Calculated properties

PBEsol on r²SCAN geometries gives N on O's site (2.4 Å into the amorphous HfO2 from the electrode's outer plane; nearest its centre are N at 0.0 Å, Hf at 2.0 Å and Hf at 2.0 Å) in a stack of amorphous HfO2 film with TiN(001) top and bottom electrodes (remark: atoms' shifts narrowly missed their lab check; one small model of the interface; the stack has a lower, rebuilt form; includes a wider rearrangement of the stack) a defect-induced initial-state Hf 4f binding-energy shift for one atom 2.0 Å from the defect center (lower-valued of 2 site types at that distance) of -1.04 eV, a defect-induced initial-state Hf 4f binding-energy shift for one atom 2.0 Å from the defect center (higher-valued of 2 site types at that distance) of -0.29 eV, a defect-induced initial-state Hf 4f CLS of a single atom at 2.2 Å from the centre of the defect of 0.36 eV, a defect-induced initial-state Ti 2p CLS of a single atom at 2.4 Å from the centre of the defect of -0.07 eV, a defect-induced initial-state O 1s CLS of a single atom at 2.8 Å from the centre of the defect of 0.05 eV and a defect-induced initial-state O 1s CLS of a single atom at 2.9 Å from the centre of the defect of 0.19 eV.

r²SCAN+rVV10 + SOC gives an adsorbed fluorine atom on freestanding single-layer WS2 (2H phase) under a biaxial tensile strain of 2% (remark: such values missed their lab check) an ε(0/1+) − Ev of 0.28 eV, an Ec − ε(0/1+) of 1.15 eV, a CTL (+1/0) w.r.t. vacuum of -5.51 eV, an ε(1−/0) − Ev of 0.88 eV, an Ec − ε(1−/0) of 0.54 eV and a CTL (0/-1) w.r.t. vacuum of -4.91 eV.

DFT-HSE06 gives the complex formed by a substitutional silicon impurity at the gallium site and a gallium vacancy defect in zinc blende gallium phosphide (space group #216) (ground-state configuration in each charge state) (remark: not checked against measurements) a lowest principal value of the defect elastic dipole, q = -1, Fermi energy at the valence-band maximum (expansion positive) of -12.7 eV, an intermediate principal component of the defect elastic dipole in charge state -1, Fermi energy at the valence-band maximum, positive for a defect that expands the host of -7.0 eV and a maximum eigenvalue of the elastic dipole tensor Pij for q = -1 and EF = E_VBM (positive = expansive) of -5.5 eV.

LAK on r²SCAN geometries gives an In atom (bonded to 6 O; 2.87 Å from the defect) at interstitial H (charge -1; as a hydroxyl; nearest metals Zn at 2.3 Å, In at 2.5 Å, In at 2.7 Å, In at 2.8 Å and In at 2.9 Å) in amorphous In-Zn oxide (In:Zn = 2:1) (remark: such values missed their lab check, which had only other elements; a learned potential made the glass; it may ionize in a larger cell; metals trap two of the electrons, and in HSE06 such forms are almost never as stable as charge +1) a C_Q(¹¹⁵In) of -153 MHz.

PBEsol on HSE06 geometries gives the complex formed by a substitutional copper impurity at the zinc site and a substitutional sodium impurity at the zinc site in wurtzite zinc oxide (charge 0, spin 1, about Cs symmetry, nucleus: Zn with 4 O at 1.95 to 2.03 Å, 3.22 Å from the atom with the most spin, mean of 2 alike) (remark: the isotropic part lacks core polarization) an isotropic hyperfine coupling constant of ⁶⁷Zn of -2.40 MHz and an axial component (A∥ − A_iso)/2 of the ⁶⁷Zn hyperfine tensor of 0.50 MHz.

DFT-PBEsol predicts that the band of the torsion of OH bonded to Hf (mixed with the motion of the slab's own bonds; one mode per cell) at the reacting site before the step O-H* + MoOCl4 → O-MoOCl3* + HCl on hydroxylated m-HfO2(-111) (2.3 terminal OH and 2.3 μ-OH per nm²) (in-plane cell area of 1.3 nm²) (remark: not checked against measurements; other bonds also changed, which the equation doesn't show; less sure, as it couples to atoms that were held; rough, from few k-points) has an IIR per cell (in-plane, x + y) of 200 km/mol.

PBEsol ΔSCF on r²SCAN+rVV10 geometries predicts that a C atom (in C9H24HfN3; bonded to 3 H and N; one of 3 alike) of the adsorbed product of the step O-H* + Hf(NEtMe)4 → O-Hf(NEtMe)3* + HNEtMe on ZrO2(-111) (monoclinic, hydroxylated, 2.3 terminal OH + 2.3 bridging OH + 2.3 H2O per nm²) (adsorption density 0.75 nm⁻²) (remark: not checked against measurements; the product may have lower forms) has a C 1s binding-energy shift relative to gas-phase Hf(NEtMe)4 (C bonded to 3 H and N), averaged over 4 atoms of this kind of -0.70 eV.

r²SCAN+rVV10//rev-vdW-DF2 predicts that CH2OH(ads) on PF3-precovered Mo(110) with a PF3 areal density of 3.6 × 10^14 cm⁻² (in-plane cell area 1.12 nm²) (remark: the same calculation in rev-vdW-DF2 missed its lab check on clean surfaces) has an E_form (ref. CH4(g), H2O(g), H2(g)) of 0.32 eV and a change in adsorption energy relative to the clean surface (positive = weaker binding) of -0.14 eV.

ωB97M-V/SMD//B3LYP-D4 gives HF2⁻ attack on a SiF3-Ge(GeH3)3 cluster representing SiGe with Si–Ge bond rupture in aqueous medium (extra explicit waters: 3, etchant: 1 M, mechanism: associative) (remark: this method missed its lab check; rough, as its top isn't a saddle; ωB97M-V's barriers for Ge and SiGe are far above those from measured etch rates) a Δ‡G at 25 °C (greatest increase from the reactants or any preceding local minimum) of 31.1 kJ mol⁻¹, a log₁₀(k_TST/s⁻¹) per bond (25 °C, [etchant] = 1 M) of 7.3 and a per-bond log_10(k_TST/L mol⁻¹ s⁻¹) at 25 °C in the dilute limit of 7.3.

r²SCAN+rVV10 gives antipolar orthorhombic (Pbca) HfO2 with Sr on 3.12% of cation sites, compensating vacancies on 1.56% and uncompensated vacancies on 1.56% of O sites (unstressed, disorder represented by a single Hf31SrO62 quasirandom cell) (remark: not checked against measurements) a total energy relative to the ferroelectric orthorhombic phase (Pca21) of -18.0 meV per formula unit.

DFT-HSE06 predicts that the complex formed by a substitutional sulfur impurity at the nitrogen site and a nitrogen vacancy defect in wurtzite aluminum nitride (charge +1, spin 1/2, about C1 symmetry, nucleus: Al with 3 N at 1.88 to 1.90 Å, 2.67 Å from the atom with the most spin) (remark: the isotropic part lacks core polarization) has a smallest-magnitude principal component of A(²⁷Al) of 103 MHz, an intermediate-magnitude principal component of A(²⁷Al) of 104 MHz and a largest-magnitude principal value of the ²⁷Al hyperfine tensor of 149 MHz.

DFT-r2SCAN gives zinc in an interstitial position in disilicon dinitride oxide (space group #36) (lowest-energy structure on the migration pathway) (remark: not checked against measurements) a relaxation volume ΔV_rel of the +2 charge state, Fermi energy at the valence band edge of -15.7 Å³ and a relaxation volume at charge +2, Fermi level at the bottom of the conduction band of 5.6 Å³.